Simulation summary

- HfO2 [Pca21], Ta on Hf's site next to Zr on Hf's site, charge -1, spin 1, about C1 symmetry, nucleus: Hf with 7 O at 2.05 to 2.23 Å, 3.42 Å from the atom with the most spin: r2SCAN on HSE06 geometries (remark: hardly checked against measurements for such a metal; the electron may be partly the host's own; the isotropic part lacks core polarization) isotropic component of the ¹⁷⁷Hf hyperfine tensor 8.32 MHz, ¹⁷⁷Hf dipolar HFC A$_{dip}$ (A∥ = A$_{iso}$ + 2A_dip) 0.25 MHz
- HfSiO$_{4}$ [I4$_{1}$/amd], complex formed by a La substitutional on Hf and an O vacancy, charge -2, spin 1/2, about Cs symmetry, nucleus: Hf with 7 O at 2.10 to 2.28 Å, with the most spin: PBEsol on HSE06 geometries (remark: hardly checked against measurements for such a metal; the orbital term is left out, and may be large; the isotropic part lacks core polarization) isotropic component of the ¹⁷⁷Hf hyperfine tensor 154 MHz, ¹⁷⁷Hf dipolar HFC A$_{dip}$ (A∥ = A$_{iso}$ + 2A_dip) 13.8 MHz